Calculated properties

crystal & space group & case & theory & min. optical phonon freq. at Γ (imag. as negative) [cm^-1] \\
\hline
MgCu2-type ThRu2 & - & +1% (001) biaxial strain & CHGNet 0.3.0 (machine-learned potential) & -82.08 \\
Tl3NbS2Se2 & Fmm2 & - & PET-MAD-S 1.6 (machine-learned potential) & 25.99 \\
MgHfBi2 & R-3m & - & GGA-PBE & 78.23 \\
Sc2YInN4 & Pmm2 & - & PET-OMat-S+D3(BJ) (machine-learned potential) & 108.1 \\